gallium orthoniobate in No. 14, lattice fixed to that of AlNbO4 by GGA-PBEsol → mean NN distance 1.945 Å, Ga-site bond length averaged over the 6 nearest neighbours 1.965 Å
InS in P-6m2, on the lattice of InSe by PBE+D3(BJ) → mean NN distance 2.579 Å, S-site bond length averaged over the 3 nearest neighbours 2.579 Å